First-principles data

1. cubic Ba₂GaNpO₆ (Fm3̄m, #225): HSE06 theoretical minimum direct energy gap 2.86 eV
2. Y2Se (Cmcm): r2SCAN+rVV10 number of 4d electrons per yttrium atom in filled states 2.0, occupied Y 4d band centre relative to EF -1.71 eV, number of 4p electrons per selenium atom in filled states 4.6, occupied Se 4p band centre relative to EF -4.52 eV
3. triclinic C₁₃H₁₄N₆O₆ (P1̄, #2): r2SCAN+rVV10 formation enthalpy -0.4 eV per atom
4. monoclinic ordered Cd₀.₅Zn₀.₅O (Cm, #8): r2SCAN Eg (r2SCAN, no SOC) 0.29 eV